r2SCAN+D3(BJ) predicts that HfZrSSe<sub>3</sub> [Cm] has a calculated smallest direct gap of 0.787 eV.
optB88-vdW predicts that SrSb<sub>2</sub>(110) surface [P2<sub>1</sub>/m] (slab thickness = 6.4 Å) has a calculated smallest direct gap of 0.302 eV.
LDA predicts that Ag<sub>2</sub>SnTe<sub>3</sub>(110) surface [Cmc2<sub>1</sub>] (slab thickness = 13.5 Å) has a calculated smallest direct gap of 0.476 eV.
HISS gives the (010) surface of Mg2GeO4 [Pbam] (18.0 Å film) a calculated smallest direct gap of 6.198 eV. As measured, Mg2GeO4 (spinel, Fd-3m) has an optical gap of 5.1 eV (film, spectroscopic ellipsometry).
HSE12 gives GaBiO<sub>4</sub>(100) surface [Cmmm] (slab thickness = 9.9 Å) a calculated smallest direct gap of 0.507 eV.
HSEsol gives a slab model of the (11-20) surface of SrGeF (thickness ≈ 8 Å, indices referred to the ordered cell) a calculated smallest direct gap of 0.706 eV.
r²SCAN predicts that GaAl<sub>4</sub>PAs<sub>4</sub> [Imm2] has a calculated smallest direct gap of 1.889 eV.
r2SCAN+rVV10 predicts that the (100) surface of Cd5S4Se [I-4] (13.9 Å film) has a calculated smallest direct gap of 1.224 eV.